DFT results

a shorted capacitor of wurtzite Al0.67Sc0.33N (0001) between Pt(111) electrodes, 8 cation planes thick, ordered alloy with zigzag chains of the rarer cation, fcc Pt strained to fit the film, abrupt single-domain model, polarized from bottom to top, with one added N atom in the layer of cation plane 7 from the bottom, one per 55 Å², neutral cell, planes counted from the interface that the polarization points away from
functional: r²SCAN+rVV10
remark: not checked against measurements
average Bader charge of the cations in cation plane 1: 2.23 e
average Bader charge of the cations in cation plane 2: 2.23 e
average Bader charge of the cations in cation plane 3: 2.23 e
average Bader charge of the cations in cation plane 4: 2.23 e
average Bader charge of the cations in cation plane 5: 2.23 e
average Bader charge of the cations in cation plane 6: 2.23 e

MFM capacitor at V = 0 (film: Pca21 ZrO$_2$ (111), both electrodes: Ru (0001)), 6 cation planes thick, hcp Ru strained to fit the film, abrupt single-domain model, polarization counted from cubic fluorite, polarized from bottom to top, with one O vacancy just under cation plane 3 from the bottom (by its place in the cubic fluorite), on a site that is threefold in the bulk, one per 46 Å², neutral cell, planes counted from the interface that the polarization points away from
functional: r²SCAN+rVV10
remark: not checked against measurements
average Bader charge of the cations in cation plane 1: 2.52 e
average Bader charge of the cations in cation plane 2: 2.66 e
average Bader charge of the cations in cation plane 3: 2.66 e
average Bader charge of the cations in cation plane 4: 2.67 e
average Bader charge of the cations in cation plane 5: 2.68 e
average Bader charge of the cations in cation plane 6: 2.47 e